First-principles data

[DFT (r2SCAN)] O at the Σ5 (001) twist grain boundary in fcc Al, one solute atom per 0.80 nm² (remark: this method missed its lab check): E_seg,min (from a bulk Al interstitial site, negative if bound) = -0.19 eV
[DD-PBE0 on HSE06 geometries] monoclinic HfO₂ (space group P2₁/c), Cuᵢ–Sc_Hf center, charge -1, spin 1/2, about C1 symmetry, nucleus: Hf with 7 O at 2.08 to 2.26 Å and 1 Cu at 2.68 Å, 2.68 Å from the atom with the most spin (remark: hardly checked against measurements for such a metal; this charge is never the stable one; the orbital term is left out, and may be large; the isotropic part lacks core polarization): isotropic hyperfine coupling constant of ¹⁷⁷Hf = -2.31 MHz, axial part (A∥ − A_iso)/2 of the ¹⁷⁷Hf hyperfine tensor = 3.75 MHz
[PW6B95-D3(BJ)//ωB97X-D3(BJ)] gas-phase abstraction Ru(CH2CHCH2)2(cod) + OH → Ru(cyclo[CH2CH2CHCHCH2CHCHCH])(CH2CHCH2)2 + H2O, cod: 1,5-cyclooctadiene (remark: the same calculation in ωB97M-V missed its lab check on transition metals' reaction enthalpies): 298 K reaction enthalpy = -93.5 kJ/mol
[PBE0-D3(BJ)//ωB97X-D3(BJ)] the gas-phase silylation MoHCp(CO)3 + SiH4 → MoH(SiH3)(CO)3 + CpH (remark: not checked against measurements; a species has a lower, rearranged form; an atom bridges the metal and another atom in the product): 298 K reaction enthalpy = 240.6 kJ/mol
[r2SCAN+rVV10] Li/Ta co-doped zinc-blende GaN (12.5% Li and 12.5% Ta, as fractions of cation sites), cell and ions relaxed to zero stress, single Ga₃₆Li₆Ta₆N₄₈ SQS cell (remark: not checked against measurements): unit-cell dimension a = 4.539 Å
[PBEsol on HSE06 geometries] HfZrO₄ (space group Pc), Hᵢ–Al_Hf center, polar orthorhombic phase, Hf and Zr in alternate (001) planes, charge +1, spin 1/2, about C1 symmetry, nucleus: Al with 6 O at 1.86 to 2.14 Å and 1 H at 2.13 Å, part of the defect, 2.14 Å from the atom with the most spin (remark: a lower, rearranged state exists): ²⁷Al nuclear quadrupole coupling constant (NQCC) = 3.87 MHz, site spin magnetisation (Voronoi-cell integration) = -0.003 electrons
[hybrid DFT (HSE06)] AlN, O_N–C_N center, charge -1, spin 1/2, about Cs symmetry, nucleus: O with 4 Al at 1.84 to 2.03 Å, part of the defect, 2.02 Å from the atom with the most spin (remark: this charge is never the stable one): principal component of A(¹⁷O) with the smallest absolute value = -211 MHz, ¹⁷O HFC principal value A_ii (second largest in magnitude) = -211 MHz, largest-magnitude principal value of the ¹⁷O hyperfine tensor = -241 MHz, core correction A_1c to the ¹⁷O Fermi-contact hyperfine coupling = 4.28 MHz
[DD-RSH-CAM] cubic Al₈SbAs₇ (space group F4̄3m), Ti_Al, ordered-alloy host, Wyckoff position 16e, coordinated by 4 As atoms (mean bond length 2.48 Å) (remark: less sure for a partly filled d or f shell; this method missed its lab check): (−1/0) defect level above the top of the valence band = 1.31 eV, (−1/0) defect level below the bottom of the conduction band = 0.48 eV
[DFT-PBEsol] polar orthorhombic (Pca21) Hf₀.₇₅Zr₀.₂₅O₂ with Ge on 6.25% of the cation sites, cell and ions relaxed to zero stress, single Hf₂₃Zr₇Ge₂O₆₄ SQS cell (remark: not checked against measurements): orientationally averaged ε_∞ = 5.19
[r2SCAN with HSE06 band edges] cubic InAl₃As₄ (space group P4̄3m), Naᵢ, ordered compound, μ_i set to the pure elements (remark: a lower state may be missing; not checked against measurements): defect formation energy with E_F halfway between the VBM and CBM = 0.58 eV, most stable charge state with the Fermi level at midgap = 1 e
[hybrid DFT (HSE06)] monoclinic ZrO2 (space group P21/c), Tc on Zr's site, charge -1, spin 1, about C1 symmetry: total net spin on oxygen atoms = 0.27 electrons, total net spin on technetium atoms = 1.70 electrons, total net spin on zirconium atoms = 0.02 electrons
[DFT-PBEsol] tetragonal (P42/nmc) ZrO2 with La on 6.25% of the cation sites and compensating vacancies on 1.56% of the O sites, clamped to the polar phase's (111) plane at +1% biaxial strain, in its own lowest orientation, one quasi-random Zr30La2O63 cell (remark: the same calculation in r2SCAN+rVV10 missed its lab check): relative energy with respect to the ferroelectric Pca2_1 film = -0.5 meV per formula unit
[HSE06-D3(BJ)//r2SCAN+rVV10] hydroxylated rutile SnO2(110), with 4.7 terminal OH and 4.7 bridging OH per nm², reaction O-Sn(tBu)(NMe2)2* + H2O → O-Sn(tBu)(NMe2)(OH)* + HNMe2 (co-reactant's ligand exchange; following O-H* + Sn(tBu)(NMe2)3 → O-Sn(tBu)(NMe2)2* + HNMe2; the grafted Sn is bonded to one O of the surface), 1.29 nm² cell (remark: not checked against measurements; sensitive to the slab's thickness): reactant adsorption energy (negative if bound) = -0.66 eV, reaction energy at the most stable site found, from separated reactants to separated products = -0.20 eV
[HSE06-D3(BJ)//r2SCAN+rVV10] otherwise Cl-terminated Ge(001)-(2×1), reaction SiCl4(g) → SiCl3* + Cl* (dissociative adsorption) at the two atoms of one dimer (bare Ge and bare Ge), 2.56 nm² supercell (remark: not checked against measurements): reactant adsorption energy (negative if bound) = -0.77 eV, reaction energy with the separated reactants as the zero of energy, to the product = -1.52 eV
[HSE06 on r2SCAN+rVV10 geometries] zincblende Al₀.₆₇Sc₀.₃₃N with 2.08% of the cations replaced by Si and 2.08% of the anions by C, cell and ions relaxed to zero stress, single Al₃₁Sc₁₆SiCN₄₇ SQS cell (remark: not checked against measurements): energy relative to the wurtzite phase = 103.3 meV per formula unit
[DFT (r2SCAN)] amorphous In-Ga mixed oxide with a molar In-to-Ga ratio of 1:5, Ga atom (with a share of the trapped electrons; neighbours O at 1.94, 1.99 and 2.13 Å; nearest metal Ga at 2.92 Å; 1.89 Å from the defect) at an O vacancy (charge 0; the missing O was bonded to 3 Ga; nearest metals Ga at 1.9 Å, Ga at 2.2 Å, Ga at 2.4 Å, Ga at 2.6 Å and Ga at 3.9 Å) (remark: such values missed their lab check; a learned potential made the glass; the sign means little, as η is near 1): ⁷¹Ga quadrupolar coupling constant C_Q = 26.3 MHz, quadrupole asymmetry parameter η = 0.99